compound & space group & system & method & remark & ¹⁹⁷Au isotropic hyperfine coupling constant [MHz] & ¹⁹⁷Au anisotropic hyperfine coupling b (A$_{∥}$ = a + 2b) [MHz] \\
\hline
4H-SiC & P63mc & Au on Si's site, 4H polytype, charge -1, spin 1, on the hexagonal site of Si, about Cs symmetry, nucleus: Au with 4 C at 2.13 to 2.14 Å, part of the defect and with the most spin & PBEsol on HSE06 geometries & transition-metal guests' couplings missed their lab check; the ground state is unsure; the orbital term is left out, and may be large & -30.5 & -10.2 \\
monoclinic Ga$_{2}$O$_{3}$ & - & Au$_{Ga}$, charge -1, spin 1/2, on the Ga site with 6 O at a mean 2.00 Å, about C1 symmetry, nucleus: Au with 5 O at 2.09 to 2.42 Å, part of the defect and with the most spin & HSE & transition-metal guests' couplings missed their lab check; the orbital term is left out, and may be large & -192 & -26.7 \\
diamond cubic Si & Fd$\bar{3}$m, #227 & Au$_{Si}$-Se$_{Si}$ associate, charge +1, spin 1, about C3v symmetry, nucleus: Au with 3 Si at 2.40 Å and 1 Se at 2.74 Å, part of the defect and with the most spin & r²SCAN on HSE06 geometries & transition-metal guests' couplings missed their lab check; the ground state is unsure; the orbital term is left out, and may be large & -57.3 & -10.7 \\
monoclinic ZrO$_{2}$ & - & Au$_{Zr}$, charge -2, spin 1/2, about C1 symmetry, nucleus: Au with 4 O at 2.06 to 2.22 Å, part of the defect and with the most spin & r²SCAN on HSE06 geometries & transition-metal guests' couplings missed their lab check; the orbital term is left out, and may be large & -189 & -23.7 \\
rutile GeO2 & P42/mnm & Au on Ge's site, charge 0, spin 1/2, about C2h symmetry, nucleus: Au with 6 O at 1.96 to 2.10 Å, part of the defect and with the most spin & PBEsol on HSE06 geometries & transition-metal guests' couplings missed their lab check; the orbital term is left out, and may be large & -76.8 & 18.3 \\